Task: estimate the r2SCAN meta-GGA result for Ag2PtZrO5 [Pnma].
Answer: formation energy -1.4 eV per atom

Q: What does r2SCAN+U+rVV10 give for CrMoF7 [C2/c]?
A: The formation energy is -2.8 eV per atom.

Q: What does HSE06 hybrid DFT give for Zn4B6O13 [I-43m]?
A: The formation energy is -2.2 eV per atom.

Task: estimate the r2SCAN+U result for Cu2O(SO4) [I41/amd].
Answer: formation energy -1.1 eV per atom
When Cu2O(SO4) (C2/m) is measured, the formation enthalpy is -223.8 kcal/mol (single crystal, 298 K).

Task: estimate the r2SCAN meta-GGA result for TiIn2Sn [P-62m] (spin-unpolarized).
Answer: formation energy -0.2 eV per atom

Task: estimate the r2SCAN+U result for Mg3Ti3O8 [C2/m].
Answer: formation energy -3.2 eV per atom

Q: What does r2SCAN meta-GGA give for BaLa3O3 [P4/nmm]?
A: The formation energy is -2.5 eV per atom.

Task: estimate the r2SCAN+rVV10 result for HfF4 [I4/mmm].
Answer: formation energy -4.0 eV per atom
In experiments on HfF4 (monoclinic, C2/c), the formation enthalpy is -4.003 eV/atom.

Q: What does r2SCAN+rVV10 give for Bi2InTe3 [R-3m]?
A: The formation energy is -0.3 eV per atom.

Task: estimate the r2SCAN+rVV10 result for Ag3Ga2P3 [P2].
Answer: formation energy -0.2 eV per atom

Task: estimate the r2SCAN meta-GGA result for ordered MnSn0.5Ge0.5 [P21].
Answer: formation energy 0.0 eV per atom

Q: What does r2SCAN meta-GGA give for InGe5N7 [F-43m]?
A: The formation energy is 0.1 eV per atom.

Task: estimate the r2SCAN+rVV10 result for BaMgSe2 [Pnma].
Answer: formation energy -1.9 eV per atom

Q: What does r2SCAN meta-GGA give for Ca3O2 [P21/m]?
A: The formation energy is -2.5 eV per atom.

Task: estimate the r2SCAN meta-GGA result for LaMnN2 [C2].
Answer: formation energy -1.1 eV per atom

Task: estimate the r2SCAN meta-GGA result for NbVO5 [Cm].
Answer: formation energy -2.6 eV per atom